Calculated properties

Formula; Symmetry; Case; Method; Remark; Result; measured
tetragonal CaMgZn2Al; I-4m2; biaxially strained by -0.75% in the (001) plane; DFT-HSE06; without LO-TO splitting; highest Γ-point phonon frequency 264 cm-1; -
tetragonal ordered KMgAs0.5P0.5; P4mm; m/n superlattice, m = 1, n = 1; rMGGAC; -; electron effective mass m* 0.28 m_e; -
cubic Al3BN4; P-43m; -; rev-vdW-DF2; -; lowest zone-center optical phonon frequency (negative if imaginary) 334.4 cm-1; -
trigonal In4NAs2Sb; P3m1; -; DFT-r2SCAN; -; "lattice constant a 4.187 angstrom; c 13.99 angstrom; calculated density 5.826 g/cm^3; average distance from each atom to its closest neighbor 2.496 angstrom"; -
trigonal Zr2HfS2Se4; P3m1; in the unit cell of Zr2PtS2Se4; DFT-HSE06; -; theoretical min. direct gap 1.659 eV; -
monoclinic ordered In0.5Ga0.25Al0.25As; Cm; -; GW (G₀W₀@HSE06); -; theoretical min. direct gap 1.139 eV; -
rhombohedral InAl2BP4; R3m; at a pressure of 4 GPa; GFN1-xTB (tight binding); -; cell volume per atom 19.5 A^3/atom; -
delafossite copper aluminum dioxide; R-3m; -2% axial strain in the [0001] direction; DFT-r2SCAN; -; "lowest zone-center optical phonon frequency (negative if imaginary) 153.2 cm-1; direction-averaged lattice contribution to the thermal conductivity at 300 K 65.92 W/(m·K); κ_ph(300 K) perpendicular to the c axis 58.86 W/(m·K); c-axis component of the lattice thermal conductivity tensor at 300 K 80.05 W/(m·K); direction-averaged lattice contribution to the thermal conductivity at 300 K with every element isotopically pure 67.07 W/(m·K)"; unstrained CuAlO2 (delafossite, R-3m): thermal conductivity 3.5 W/(m K) (298 K), thermal conductivity 3.5 W/(m K) (298 K, bulk material)
tetragonal Zn2SnTe4; P-42m; -; DFT-r2SCAN; -; cell volume per atom 32.2 A^3/atom; -
SrZn2In; F-43m; -; DFT (LDA); -; "density of states within about 0.2 eV of the Fermi energy 0.333 states/eV per atom; single-crystal elastic constant C11 66.60 GPa; single-crystal elastic constant C12 40.54 GPa; single-crystal elastic constant C44 -23.70 GPa"; -
orthorhombic Mo4Pt3Ir; Cmm2; -; PET-OMat-S (machine-learned potential); without LO-TO splitting; highest Γ-point phonon frequency 222 cm-1; -
MoW2N6; C222; -; r2SCAN+D3(BJ); without LO-TO splitting; highest Γ-point phonon frequency 1198 cm-1; -
cinnabar (mercury(II) sulfide); -; biaxially strained by -0.8% in the (11-20) plane; SCAN0; -; theoretical E_g 3.11 eV; unstrained HgS (hexagonal, P3121): band gap 2.0 eV (300 K)
AuNiSn; P4/nmm; -; DFT (LDA); -; density of states within about 0.2 eV of the Fermi energy 0.618 states/eV per atom; -
tetragonal Zr2C (dizirconium carbide); P42/mnm; -; DFT (LDA); -; cell volume per atom 16.3 A^3/atom; -
Zr6RuAlC4; P-6m2; -; DFT-PBEsol; -; "lowest zone-center optical phonon frequency (negative if imaginary) 49.24 cm-1; phonon-limited basal-plane resistivity at 300 K 38.24 uOhm cm; phonon-limited resistivity along the c axis at 300 K 102.1 uOhm cm; electron-phonon coupling strength λ 0.754; electronic mean free path at T = 300 K 5.729 nm"; -
trigonal La2AgIn3; P3m1; -; WC; -; cell volume per atom 26.6 A^3/atom; -
trigonal ordered ScIn0.5Ga0.5O3; P-3m1; at a pressure of 3 GPa; DFT-HSE06; -; theoretical E_g 3.91 eV; -
orthorhombic Si2CGe; Fmm2; -; DFT-r2SCAN; -; density of states within about 0.2 eV of the Fermi energy 0.036 states/eV per atom; -
tetragonal In2SrF4; I4/mmm; -; DFT-HSE06; -; theoretical min. direct gap 3.122 eV; -
rhombohedral ordered PbSe0.5Te0.5; R-3m; biaxially strained by +1.5% in the (0001) plane; DFT-r2SCAN; -; "lattice constant a 4.562 angstrom; c 43.31 angstrom; calculated density 7.926 g/cm^3; average distance from each atom to its closest neighbor 3.175 angstrom; shortest Te nearest-neighbour distance 3.257 angstrom; maximum first-shell Te–neighbour separation r_max 3.262 angstrom"; -
rhombohedral AgPbSeI; R3m; -; DFT-r2SCAN; -; formation enthalpy -0.52 eV atom⁻¹; -
Be3ZnTe4; P-43m; -; DFT-r2SCAN; -; theoretical E_g 2.26 eV; -
tetragonal LaLu2In3; P4/mmm; -; DFT-PBEsol; without LO-TO splitting; highest Γ-point phonon frequency 127 cm-1; -